compound  system  functional  ¹¹B Fermi contact term A_iso [MHz]  A_dip(¹¹B) (A∥ = A_iso + 2A_dip) [MHz]  CQ(¹¹B) [MHz]  site spin magnetisation (Voronoi-cell integration) [electrons]
c-boron nitride  carbon at the boron position neighboring a nitrogen monovacancy, charge +1, spin 1/2, about C3v symmetry, nucleus: B with 4 N at 1.56 to 1.57 Å, 5.25 Å from the atom with the most spin, mean of 3 alike  PBEsol on HSE06 geometries  2.74  0.55  0.24  0.004